According to r2SCAN+SOC, the neutral point defect $\mathrm{V_{Se}}$ (site 2 of 2) in Sc$_6$SiAs$_2$Se$_3$ in C2/m (36-atom simulation cell, with respect to the elemental phases) (remark: doubtful: it includes the strain energy of another functional's geometry) has a formation energy of 4.42 eV. At the HSE03 level, ZrBrCl in P2$_1$/m (remark: doubtful) shows a CBM effective mass of 0.63 m0. According to HSE06+D3(BJ), the neutral point defect $\mathrm{Pt_{Zr}}$ in PtZr$_2$S$_6$ in P$\bar{3}$m1 (36-atom supercell) has a theoretical largest energy gap near the Fermi level of 1.243 eV and a theoretical energy gap between occupied and unoccupied states of 1.243 eV. At the HISS level, the (110) surface of AlRu$_4$Nb$_3$ in P4/mmm (film thickness 6.5 Å) shows an E$_{vac}$ − E$_F$ of 4.69 eV. According to r²SCAN, Al$_2$In$_6$Ba in P4/mmm has a volume per atom of 26.7 Å^3/atom. At the HSE level, the neutral point defect $\mathrm{V_{Mg}}$ (site 4 of 5) in InAgMg$_{14}$ in P4/mmm (32-atom simulation cell, with respect to the elemental phases) (remark: doubtful: it includes the strain energy of another functional's geometry) shows a formation energy of 0.94 eV. According to GGA-PBEsol, the point defect $\mathrm{Sb_{Ge}}$ in GaGe$_2$Bi in I$\bar{4}$2d (on 1 of 16 sublattice sites) has a N(E) within ~0.4 eV of E$_F$ of 0.216 states/eV per atom. At the PET-OMat-S (machine-learned potential) level, Rh$_2$Cr in I4/mmm shows a bulk elastic modulus of 227 GPa.